formula, space group, case, theory, result
Zn2SiO4, I-42m, "(100) surface, ending in 2 O over Zn2Si", DFT-r2SCAN, filled surface-state position with respect to the VB maximum 0.62 eV; direction-averaged surface stress (tensile positive) -0.9 N/m
F6LiRu(0001), No. 148, "top layer half a plane of Li, then 3 F", DFT-r2SCAN, filled surface-state position with respect to the VB maximum 0.32 eV; surface LUMO depth below the bulk conduction band minimum 0.10 eV; direction-averaged surface stress (tensile positive) -0.1 N/m
nickelblödite (Na2Ni(SO4)2·4H2O), -, "(010)-oriented surface, top layer O, then O, S (out of SO), OH, O (out of SO), H, OH and Na", r²SCAN+U, filled surface-state position with respect to the VB maximum 1.66 eV; direction-averaged surface stress (tensile positive) -0.3 N/m
SeTe2(11-20), No. 160, "top layer SeTe2, then SeTe2", r²SCAN+rVV10, filled surface-state position with respect to the VB maximum 0.17 eV; direction-averaged surface stress (tensile positive) -0.1 N/m